Computed values

r2SCAN gives tetragonal Ba1 Co1 Pr2 S5 (space group #140) (at a temperature of 600 K) a cubic forces at classical thermal displacements percent of harmonic of 26, a four phonon percent of heat carrying phonons scattering of 14 and a tunnelling percent of conductivity of 31.